DFT results

- reactant complex of the gas-phase ligand exchange Mo(N(CH3)2)4 + Al(CH3)2Cl → Mo(N(CH3)2)3Cl + Al(N(CH3)2)(CH3)2, 2S+1 = 1: ωB97M-V//ωB97X-D3(BJ) (ωB97X-V for some structures) (remark: not checked against measurements) ΔH(298 K) relative to separated reactants -135.4 kJ mol⁻¹